Zr8C4O (P-4m2) / GGA-PBEsol / heat of formation -1.03 eV atom⁻¹
EuPtGe3 (europium platinum germanide) (I4mm), +0.75% shear deformation between [100] and [001] / r²SCAN / density of states N(E) averaged over approximately EF ± 0.2 eV 0.561 states/eV per atom / degree of spin polarisation around EF 45.71 % / largest single-site spin moment (m_max) 6.469 μ_B